Simulation summary

* Si(100)-2×1 covered by NH₂ and H (one each per dimer), same-side NH₂ arrangement along the dimer row, reaction N-H* + InMe3 → N-InMe2* + CH4 (first ligand exchange), 1.18 nm² cell: ωB97M-V//r²SCAN+rVV10 with a CCSD(T) cluster correction (remark: not checked against measurements) adsorption energy before reaction (negative if bound) -1.01 eV, E(separated products) − E(separated reactants) -1.49 eV, reaction energy ΔE, separated reactants → adsorbed products (before desorption) -1.67 eV, energy required to desorb the gaseous product 0.18 eV
* wurtzite ZnO(101̄0) slab with 17.9 hydrogen atoms adsorbed per square nanometer of its initially bare face, 1.34 nm² cell: r²SCAN+rVV10 (remark: a rebuilt layer, which a real surface needn't reach) broken back-bond count per simulation cell 18
* polar orthorhombic (Pca21) Hf0.5Zr0.5O2 with S on 3.12% of the anion sites, stress-free, one quasi-random Hf16Zr16O62S2 cell, uniform polarization reversal with oxygen crossing the cation planes, through Pbcm: r²SCAN+rVV10 transition-state cell volume normalised by the number of cation sites 33.46 Å³, computed bandgap (at the transition state) 3.12 eV
* Co single atom on pristine 1H-phase WSe₂ monolayer, free-standing: rev-vdW-DF2 on r²SCAN+rVV10 geometries (remark: the same calculation in r2SCAN+rVV10 missed its lab check) E_ads at the most favorable site, referenced to the isolated atom, positive for binding 2.07 eV, transition-state energy for penetration relative to the free atom -1.24 eV
* HF-mediated Si–Ge bond scission in the SiGe model cluster SiH₂(OH)-Ge(SiH₃)₃ in water, 3 further explicit waters, etchant at 1 mol/L, associative path: LC-ωPBE-D3(BJ)/SMD//B3LYP-D4 (remark: this method missed its lab check) Gibbs free energy of the reactant complex relative to the separated reactants at 25 °C 18.5 kJ/mol, ΔG‡(TS1) relative to separated reactants (Si–F formation + 2 H transfers, 25 °C) 53.0 kJ/mol, G(first intermediate, adduct) − G(separated reactants) at 25 °C 54.5 kJ/mol, G_rel of intermediate 2 after bond scission and attachment of a new group to the center (25 °C, reference: separated reactants) 49.2 kJ/mol, Gibbs energy ΔG of transition state 3 (hydrogen transfer step) with respect to infinitely separated reactants at 25 °C 45.8 kJ/mol, free energy of the product complex with respect to the isolated reactants at 25 °C -61.0 kJ/mol
* interstitial C at the coincidence interface of Al-terminated θ-CuAl2(001) with O-terminated α-quartz SiO2(0001), most stable site, one solute atom per 1.08 nm², matched at 3:5 surface cells, rotated by 15°, SiO2 strained by 3.5% and -0.4%: r²SCAN (remark: an idealized interface, with no sites tried inside the SiO2; the partner has distorted) solute-to-nearest-Al distance for the C solute 1.91 Å, solute-to-nearest-Cu distance for the C solute 2.02 Å, Voronoi volume VV of solute C 10.7 Å³
* amorphous oxide with a metal composition of In:Ga:Zn = 3:1:2, O atom (bonded to 3 In and 1 Zn; 3.30 Å from the defect) at interstitial H (charge +1; as a hydroxyl; nearest metals In at 2.6 Å, In at 2.7 Å, In at 2.8 Å, Ga at 2.8 Å and In at 2.9 Å): HSE06 on r²SCAN geometries (remark: such values missed their lab check; a learned potential made the glass) electric quadrupole coupling constant C_Q of the O-17 nucleus -1.08 MHz
* C in Fd3̄m, #227, W(C) center, neutral, 2 unpaired electrons: HSE (remark: from a small supercell, whose images affect the defect strongly) direction-independent on-site spring constant k of tungsten 51.5 eV/Å²
* decomposition of CHNH* to HCN* and H* on the Sc/Si-terminated (010) surface of ScSi indexed with c < a < b: rev-vdW-DF2 (remark: this method missed its lab check) activation energy from the adsorbed reactant 1.48 eV
* Co1 Si2 in Fm3̄m, #225, fluorite-type structure, under a constant hydrostatic pressure of 8 GPa, in tension along [100], other stresses relaxed, stress and strain counted from the hydrostatic state: GGA-PBEsol (remark: past the first instability in r2SCAN) σ_true at 60% tensile strain 49.5 GPa, σ_true at 62.5% tensile strain 49.5 GPa, σ_true at 65% tensile strain 49.3 GPa, σ_true at 67.5% tensile strain 49.1 GPa, σ_true at 70% tensile strain 48.8 GPa
* 4H-SiC, Cᵢ–Hᵢ pair, 4H polytype, charge +1, Cs symmetry, local vibrational mode: the 3rd highest of 6, a bend or wag of H across its bond to C: PBEsol at r²SCAN's lattice harmonic wavenumber ν̃ 1371 cm^-1
* amorphous Si3N4 with 4.3 NH2 and 4.3 NH per nm², reaction [CH3O3S]* + Ru(tmm)(CO)3 → [CH3O3S]Ru(tmm)(CO)2* + CO (Ru(tmm)(CO)3 = tricarbonyl(trimethylenemethane)ruthenium) at a full inhibitor layer of methanesulfonic acid (bound by MeSO3H + NH2* → CH3SO3* + NH3; 3.4 per nm²), 1.16 nm² cell: r²SCAN+rVV10 (remark: an unconfirmed saddle; one patch of a glass that a learned potential made; the slab has a lower form) TS bond length of the reacting Ru–O pair 2.64 Å, TS bond length of the reacting Ru–C pair 2.81 Å